r²SCAN gives CoRe2Ta3Si2B (#189) a modulus of rigidity of 144 GPa and an elastic modulus of 367 GPa.
r²SCAN gives Ni3P (I-4) a modulus of rigidity of 63 GPa and an elastic modulus of 173 GPa.
r²SCAN predicts that Zr2Al4C5 (R-3m) has a modulus of rigidity of 138 GPa and an elastic modulus of 334 GPa.
r²SCAN predicts that Tl2Cu2ZrTiTe6 (C2/m) has a modulus of rigidity of 17 GPa and an elastic modulus of 45 GPa.
r²SCAN predicts that Y3Ni2IrAl3 (P-62m) has a modulus of rigidity of 31 GPa and an elastic modulus of 85 GPa.
r²SCAN predicts that Ti2GaZn2N5 (#9) has a modulus of rigidity of 68 GPa and an elastic modulus of 182 GPa.
r²SCAN gives SnGa2BeP4 (#82) a modulus of rigidity of 56 GPa and an elastic modulus of 137 GPa.
GGA-PBEsol gives Ta2BiY3O12 (#13) a modulus of rigidity of 65 GPa and an elastic modulus of 171 GPa.
r²SCAN gives AlZnCdNaS4 (#82) a modulus of rigidity of 19 GPa and an elastic modulus of 52 GPa.
r²SCAN gives YPt2O4 (I41/a) a modulus of rigidity of 67 GPa and an elastic modulus of 180 GPa.
r²SCAN gives Tc4N (P2/m) a modulus of rigidity of 123 GPa and an elastic modulus of 328 GPa.
r²SCAN gives YB3 (#26) a modulus of rigidity of 132 GPa and an elastic modulus of 312 GPa.